Compound  Space group  Case  Theory  Remark  E_surf [J/m^2]
gadolinium nickelate (100)  Pnma  thickness t = 8.2 Å  r²SCAN  -  1.4
Sr2N2Cl (010)  C2/c  thickness t = 4.1 Å  HSE  doubtful: it includes the strain energy of another functional's geometry  0.7
V3CoNi2  P4/mmm  (101) surface, 9.8 Å film  HISS  doubtful: it includes the strain energy of another functional's geometry  3.3
CuNi4 (110)  I4/m  thickness t = 11.7 Å  HSE  doubtful: it includes the strain energy of another functional's geometry  1.4
Ga3La (001)  C2/m  thickness t = 20.8 Å  HSE  doubtful: it includes the strain energy of another functional's geometry  1.0
chalcopyrite zinc germanium dinitride (110)  -  thickness t = 6.4 Å  WC  doubtful: it includes the strain energy of another functional's geometry  1.8
Au3RbSi (11-20)  R3m  thickness t = 17.0 Å  SevenNet-0 (machine-learned potential)  -  0.4
Ir2LaSrGe4 (010)  Amm2  thickness t = 6.6 Å  PET-OMAD-S (machine-learned potential)  -  1.0
Ti2Ag3  P4/nmm  (110) surface, 9.4 Å film  r²SCAN  -  1.4
RhCo5Ni2  Pmmn  (100) surface, 10.1 Å film  GGA-PBEsol  -  2.5
Ni4Pd (110)  I4/m  thickness t = 4.0 Å  HSE  doubtful: it includes the strain energy of another functional's geometry  1.7
Ta3MoSi2  Fmm2  (110) surface, 4.3 Å film  vdW-DF3-opt2  doubtful: it includes the strain energy of another functional's geometry  2.5
TiMo3  Immm  (010) surface, 8.8 Å film  LDA  doubtful: it includes the strain energy of another functional's geometry  3.1
SrBaTe2 (110)  P4/mmm  thickness t = 17.0 Å  rev-vdW-DF2  doubtful: it includes the strain energy of another functional's geometry  0.4
Cu4ScLa (10-10)  P6/mmm  thickness t = 14.6 Å  PET-OMAD-S (machine-learned potential)  -  1.4
Al3RhRu2 (110)  P4/mmm  thickness t = 8.4 Å  WC  doubtful: it includes the strain energy of another functional's geometry  2.6
Nb7Ir6  R-3m  (10-11) surface, 8.9 Å film  HSE  doubtful: it includes the strain energy of another functional's geometry  2.9
Co5Fe (110)  P4/mmm  thickness t = 5.2 Å  r²SCAN  doubtful: it includes the strain energy of another functional's geometry  2.5
AgAuZr4 (110)  P4/mmm  thickness t = 6.9 Å  GGA-PBEsol  -  1.9
ZnPdSrGe2 (100)  I-4m2  thickness t = 4.3 Å  HSE  doubtful: it includes the strain energy of another functional's geometry  0.9
zirconium(IV) pyrophosphate (001)  Pnnm  thickness t = 8.2 Å  r²SCAN  -  1.3
InScN2 (11-20)  P3m1  thickness t = 5.3 Å  r²SCAN  -  1.7
Ga4InP5 (11-20)  R3m  thickness t = 3.9 Å  LDA  doubtful: it includes the strain energy of another functional's geometry  0.7
V3Au2  I4/mmm  (110) surface, 8.6 Å film  HSE  doubtful: it includes the strain energy of another functional's geometry  1.8
Cd2Rb2OSe2 (010)  C2/m  thickness t = 6.4 Å  r²SCAN  -  0.4
MoTi4C4 (100)  I4/m  thickness t = 6.8 Å  r²SCAN  -  2.6
Ni2MoTi3 (110)  P4/mmm  thickness t = 4.4 Å  SG4  doubtful: it includes the strain energy of another functional's geometry  2.2
IrNb4Ti4 (110)  I4/mmm  thickness t = 13.6 Å  HSE  doubtful: it includes the strain energy of another functional's geometry  2.3
Al3Ga2N5 (110)  I4/mmm  thickness t = 8.2 Å  GGA-PBEsol  -  1.3
RhAg8  I4/mmm  (100) surface, 8.5 Å film  GGA-PBEsol  -  1.2
CaSrTe4 (100)  P4/nbm  thickness t = 3.4 Å  HSE  -  0.5
ScPd2Ga  P63/mmc  (10-10) surface, 3.7 Å film  PET-OMat-S (machine-learned potential)  -  1.6